Simulation summary

With r2SCAN+rVV10, we obtain for one Xe atom in TiSi₂O₆ with an amorphous structure (at one cell's bottleneck, in a ring of 4 Ti, 4 Si and 8 O atoms, centred 1.75 Å from the nearest atom of the undisturbed glass, closest contact Xe to O 2.91 Å, at the transition state) (remark: a learned potential made the glass; bonds of the glass change) a highest harmonic frequency from the guest-only partial Hessian of 150 cm^-1 and a 2nd highest harmonic eigenfrequency of the guest with the glass immobilised of 90 cm^-1.